Calculated properties

C₂H₈ClNOGe in P1̄, at 1.5 GPa; rVV10; volume: 9.7 Å³/atom
ordered In₀.₇₅Al₀.₂₅P₀.₅Sb₀.₅ in Amm2; HSE06; calculated band gap: 0.65 eV
Ni₅Cu₇ intermetallic in P3m1, biaxial ε_∥ = +1.2%, (0001) plane; MEAM (force field); volume: 11.6 Å³/atom
lithium cadmium nitride Li₄CdN₂ in C2/m, biaxial ε_∥ = -1.2%, (0001) plane; PBE0-1/3; calculated smallest direct gap: 3.652 eV; median energy of the optical transitions: 6.403 eV